| formula | case | theory | energy of the highest occupied molecular orbital [eV] | ε_LUMO (orbital may be diffuse) [eV] | solvation free energy (continuum model) [kJ/mol] | electric dipole moment with respect to the center of mass [D] |
|---|---|---|---|---|---|---|
| aqueous [TiO(C6H4NO2)(OH)3]²⁻ | distorted octahedral, singlet, ligand bound by 1 carboxyl O and 1 ring N; ligand, in any protonation state: picolinate | ωB97M-V/SMD//B3LYP-D4 with no outer waters | -9.644 | 0.566 | -893.7 | 17.97 |
| aqueous [Fe(C5H8NO4)(OH)(H2O)3]⁺ | octahedral, sextet, ligand bound by 1 amine N and 1 carboxyl O, protonated at carboxyl O; ligand, in any protonation state: L-glutamate | ωB97M-V/SMD//B3LYP-D4 with no outer waters | -9.905 | -0.993 | -374.5 | 11.33 |
| MnBr(H2O)5⁺ (aq) | sextet state, octahedral geometry | ωB97M-V/SMD//B3LYP-D4 with no outer waters | -9.035 | 0.351 | -388.2 | 18.00 |
| [Au(C2H4NO2)(OH)]- (solvent: water) | linear, singlet, ligand bound by 1 amine N; ligand, in any protonation state: glycinate | ωB97M-V/SMD//B3LYP-D4 with no outer waters | -9.306 | 1.042 | -313.7 | 13.00 |